DFT results

At the DFT-LDA level, MnP-type MoAs (space group Pnma) (+4.5% shear strain between [001] and [010]) shows a mean density of states in a window of roughly ±0.2 eV centred on E_F of 0.609 states/eV per atom. At the rSCAN level, K₂ZrTaO₆ (space group Fm3̄m) shows a mean density of states in a window of roughly ±0.2 eV centred on E_F of 0.520 states/eV per atom. According to WC, In₂SnAs (space group P6₃/mmc) has a mean density of states in a window of roughly ±0.2 eV centred on E_F of 0.430 states/eV per atom. According to AM05, Pt4Cu3Al (space group I4/mmm) (+2% biaxial strain in the (001) plane, other dimensions held) has a mean density of states in a window of roughly ±0.2 eV centred on E_F of 0.395 states/eV per atom. According to HSE06 hybrid DFT, InBi (space group P4/mmm) (at 4 gigapascals) has a mean density of states in a window of roughly ±0.2 eV centred on E_F of 0.474 states/eV per atom. At the HSE06 hybrid DFT level, SrCu₄Sb₄ (space group I4/m) (fixed SrAu₄Sb₄ cell) shows a mean density of states in a window of roughly ±0.2 eV centred on E_F of 0.190 states/eV per atom. According to MS-B86bl, TiPtSe₂Te₂ (space group P3m1) has a mean density of states in a window of roughly ±0.2 eV centred on E_F of 0.299 states/eV per atom. At the DFT (PBEsol) level, Nb₅W₄ (space group I4/mmm) (biaxially strained by -1.5% in the (001) plane) shows a mean density of states in a window of roughly ±0.2 eV centred on E_F of 0.725 states/eV per atom, an energy difference ΔE with respect to the unstrained lattice of 10.17 meV atom⁻¹ and an average in-plane stress (tensile positive) of -5.894 GPa. According to DFT (PBEsol), MnFeNi₆ (space group P4/mmm) has a mean density of states in a window of roughly ±0.2 eV centred on E_F of 0.779 states/eV per atom, a spin polarisation near the Fermi level of -31.19 % and a maximum spin magnetic moment on a single atom of 3.232 Bohr magnetons. According to r2SCAN+rVV10, Ag₄Au₅Zn (space group P2/m) has a mean density of states in a window of roughly ±0.2 eV centred on E_F of 0.262 states/eV per atom. At the r2SCAN meta-GGA level, Ga₃Se₄ (space group R3̄m) shows a mean density of states in a window of roughly ±0.2 eV centred on E_F of 0.162 states/eV per atom. At the DFT (PBEsol) level, GdCoGe₃ (space group Cmmm) shows a mean density of states in a window of roughly ±0.2 eV centred on E_F of 0.570 states/eV per atom, a spin polarisation near the Fermi level of -7.89 %, a VRH shear modulus G of 61.21 GPa, a Young's modulus (Voigt–Reuss–Hill average) of 154.7 GPa, a maximum spin magnetic moment on a single atom of 7.003 Bohr magnetons and an energy relative to the I4mm phase of 24.07 meV atom⁻¹. According to SCAN+rVV10, Mo₃Co₄Sn₂ (space group P3̄m1) (+1.12% shear, axes [11̄00] and [0001]) has a mean density of states in a window of roughly ±0.2 eV centred on E_F of 0.497 states/eV per atom, a spin polarisation near the Fermi level of 35.04 % and a maximum spin magnetic moment on a single atom of 1.620 Bohr magnetons. According to DFT-LDA, TiTaFeRh (space group F-43m) has a mean density of states in a window of roughly ±0.2 eV centred on E_F of 1.270 states/eV per atom, an average electron speed at the Fermi level of 3.233 10⁵ m/s, a spin polarisation near the Fermi level of 15.26 % and a maximum spin magnetic moment on a single atom of 0.799 Bohr magnetons. According to DFT (PBEsol), Sn₂GePb (space group I4̄2d) has a mean density of states in a window of roughly ±0.2 eV centred on E_F of 0.118 states/eV per atom. At the DFT-LDA level, VSb₃N₅ (space group Cm) shows a mean density of states in a window of roughly ±0.2 eV centred on E_F of 0.254 states/eV per atom.